[DFT-PBE] Ta2ZrTi2Si5 (R3m): electronic DOS in a window of about ±0.2 eV centered on the Fermi energy = 0.574 states/eV per atom
[DFT-PBEsol] HgPdPb2O4 (P4/mmm) (remark: doubtful): electronic DOS in a window of about ±0.2 eV centered on the Fermi energy = 0.206 states/eV per atom
[DFT-PBE] WMoN2 (P3m1): electronic DOS in a window of about ±0.2 eV centered on the Fermi energy = 0.353 states/eV per atom
[DFT-PBE] Nb2Ta2HfN5 (I4mm), (001) in-plane biaxial strain of +0.75% (remark: doubtful): electronic DOS in a window of about ±0.2 eV centered on the Fermi energy = 0.375 states/eV per atom, energy difference ΔE with respect to the unstrained lattice = 3.003 meV/atom
[r2SCAN+rVV10] NbSTe (P-6m2): electronic DOS in a window of about ±0.2 eV centered on the Fermi energy = 1.105 states/eV per atom
[DFT-r2SCAN] ReNbS4 (P-6m2), P = 2 GPa: electronic DOS in a window of about ±0.2 eV centered on the Fermi energy = 0.709 states/eV per atom
[WC] cubic perovskite CoLaO3, P = 7.5 GPa: electronic DOS in a window of about ±0.2 eV centered on the Fermi energy = 0.811 states/eV per atom, near-EF spin polarization = -79.65 %
[DFT-PBE] CuAl3 (P4/mmm): electronic DOS in a window of about ±0.2 eV centered on the Fermi energy = 0.302 states/eV per atom
[DFT (LDA)] CrAgSe2 (R-3m) (remark: doubtful): electronic DOS in a window of about ±0.2 eV centered on the Fermi energy = 0.167 states/eV per atom, near-EF spin polarization = 90.69 %
[PBE+D3(BJ)] WNbN2Cl2 (Cm), (100) in-plane biaxial strain of -1.2%: electronic DOS in a window of about ±0.2 eV centered on the Fermi energy = 0.319 states/eV per atom, energy difference ΔE with respect to the unstrained lattice = 5.725 meV/atom, direction-averaged in-plane stress σip (positive for tension) = -4.904 GPa
[DFT-PBE] NaCl-type SnAs, P = 4 GPa: electronic DOS in a window of about ±0.2 eV centered on the Fermi energy = 0.296 states/eV per atom, average band velocity magnitude at EF = 15.52 10⁵ m/s, direction-averaged Drude plasma frequency = 9.147 eV, ⟨ρλ⟩ (orientational average) = 9.001 10⁻¹⁶ Ω m²
[rSCAN] Cu3Au-type Rh3Hf, P = 5 GPa: electronic DOS in a window of about ±0.2 eV centered on the Fermi energy = 0.770 states/eV per atom, average band velocity magnitude at EF = 4.818 10⁵ m/s
[LAK] Nb2Ti2HfN5 (R3m) (remark: doubtful): electronic DOS in a window of about ±0.2 eV centered on the Fermi energy = 0.369 states/eV per atom
[DFT-PBE] PrCeH4 (R-3m): electronic DOS in a window of about ±0.2 eV centered on the Fermi energy = 2.609 states/eV per atom, near-EF spin polarization = 43.58 %, largest single-site spin moment (m_max) = 2.124 μB
[DFT-PBEsol] Ir3Al4 (C2/m), on the lattice of Ni3Al4: electronic DOS in a window of about ±0.2 eV centered on the Fermi energy = 0.388 states/eV per atom
[r2SCAN+D3(BJ)] ordered In0.5Ga0.5Te (P4/mmm): electronic DOS in a window of about ±0.2 eV centered on the Fermi energy = 0.421 states/eV per atom, average band velocity magnitude at EF = 7.989 10⁵ m/s
[DFT (LDA)] InBaCsP2 (P-4m2) (remark: doubtful): electronic DOS in a window of about ±0.2 eV centered on the Fermi energy = 0.121 states/eV per atom
[BLYP] GaAgOS (P3m1): electronic DOS in a window of about ±0.2 eV centered on the Fermi energy = 0.394 states/eV per atom
[DFT-PBEsol] Sn8PtPd (C222), uniaxial [100] strain of +3% (remark: doubtful): electronic DOS in a window of about ±0.2 eV centered on the Fermi energy = 0.397 states/eV per atom, energy difference ΔE with respect to the unstrained lattice = 5.595 meV/atom
[DFT-PBE] AlInPSb (R3m), +2% biaxial strain in (0001), no Poisson relaxation: electronic DOS in a window of about ±0.2 eV centered on the Fermi energy = 0.078 states/eV per atom, energy difference ΔE with respect to the unstrained lattice = 7.994 meV/atom, direction-averaged in-plane stress σip (positive for tension) = 2.171 GPa
[revPBE] ordered Pd2Ge0.5Si0.5 (P-6m2): electronic DOS in a window of about ±0.2 eV centered on the Fermi energy = 0.507 states/eV per atom
[LAK] AlAg2Li (Fm-3m), in the unit cell of LiAg2In: electronic DOS in a window of about ±0.2 eV centered on the Fermi energy = 0.310 states/eV per atom, average band velocity magnitude at EF = 11.54 10⁵ m/s
[DFT-PBEsol] PtRuO4 (Cmmm), uniaxial [010] strain of +1.5%: electronic DOS in a window of about ±0.2 eV centered on the Fermi energy = 0.614 states/eV per atom, energy difference ΔE with respect to the unstrained lattice = 2.619 meV/atom, uniaxial stress (+ tensile, − compressive) = 5.625 GPa
[DFT-PBEsol] MnTe (P63/mmc) (remark: doubtful): electronic DOS in a window of about ±0.2 eV centered on the Fermi energy = 0.346 states/eV per atom
[DFT-r2SCAN] NiPdCoFe (Pmmm), uniaxial [010] strain of +1.5%: electronic DOS in a window of about ±0.2 eV centered on the Fermi energy = 0.452 states/eV per atom, average band velocity magnitude at EF = 4.796 10⁵ m/s, near-EF spin polarization = -37.71 %, largest single-site spin moment (m_max) = 3.116 μB
[DFT-PBEsol] CaCu5-type Cu5Sr: electronic DOS in a window of about ±0.2 eV centered on the Fermi energy = 0.452 states/eV per atom
[DFT-PBEsol] TaHfC2 (R-3m): electronic DOS in a window of about ±0.2 eV centered on the Fermi energy = 0.278 states/eV per atom, average band velocity magnitude at EF = 7.467 10⁵ m/s
[DFT-PBEsol] A15 PtMo3, uniaxial [111] strain of -2.4%: electronic DOS in a window of about ±0.2 eV centered on the Fermi energy = 0.988 states/eV per atom, energy difference ΔE with respect to the unstrained lattice = 4.087 meV/atom, uniaxial stress (+ tensile, − compressive) = -3.821 GPa
[DFT (LDA)] Hg6PBi (P-6m2): electronic DOS in a window of about ±0.2 eV centered on the Fermi energy = 0.490 states/eV per atom
[DFT-r2SCAN] WMoO5 (Amm2): electronic DOS in a window of about ±0.2 eV centered on the Fermi energy = 0.291 states/eV per atom
[DFT-PBEsol] C15 Pt2Ca (Fd-3m): electronic DOS in a window of about ±0.2 eV centered on the Fermi energy = 0.716 states/eV per atom, G_Hill = 67.66 GPa, isotropic Young's modulus in the Voigt–Reuss–Hill (VRH) scheme = 176.8 GPa, second-order elastic constant C11 = 222.4 GPa, second-order elastic constant C12 = 117.6 GPa, second-order elastic constant C44 = 80.28 GPa
[PW91] NiCoRuSi6 (I4mm): electronic DOS in a window of about ±0.2 eV centered on the Fermi energy = 0.349 states/eV per atom